potassium graphite (KC8), structure optimized with r2SCAN, axes chosen so that c > b > a / r²SCAN + Boltzmann transport with a constant relaxation time (remark: this method missed its lab check on Hall coefficients for a constant mean free path; a component's sign depends on the scattering that is assumed; so anisotropic that a polycrystal's value can lie far from the mean) / ordinary weak-field Hall coefficient at 295 K (negative if electron-like) (field along a) -6.54 ×10⁻¹⁰ m³/C / ordinary weak-field Hall coefficient at 295 K (negative if electron-like) (field along b) 2.15 ×10⁻¹⁰ m³/C / ordinary weak-field Hall coefficient at 295 K (negative if electron-like) (field along c) 2.00 ×10⁻¹⁰ m³/C / ordinary weak-field Hall coefficient at 295 K (negative if electron-like) (averaged over directions) -0.799 ×10⁻¹⁰ m³/C
an N vacancy in a stack of amorphous SiO2 between TiN(001) electrodes with 1.7 more O per nm², 4.2 Å inside the electrode from interface 1, at a site bonded to 6 Ti, 8.6×10¹³ per cm² / r²SCAN (remark: one site in one model; only its sign was checked against measurements) / shift of the electron barrier (positive if the effective work function rises) 0.00 eV
amorphous SiO2 with 4.1 Si-CH3 per nm², band of the C-H stretch of CH3 bonded to Si (one mode per cell), 1.5 nm² cell / rev-vdW-DF2 (remark: one small patch, and a learned potential made the glass) / mean length of the stretching bonds 1.085 Å
pristine Co(0001), reaction MoCp2H2 → MoH(C5H5)2* + H* (MoCp2H2 = bis(cyclopentadienyl)dihydridomolybdenum), 0.84 nm² supercell / optB88-vdW//r²SCAN+rVV10 (remark: r2SCAN+rVV10 missed its lab check on barriers; crowded by its periodic images; the adsorbed molecule has a nearly broken bond) / activation barrier (from the adsorbed state) 0.45 eV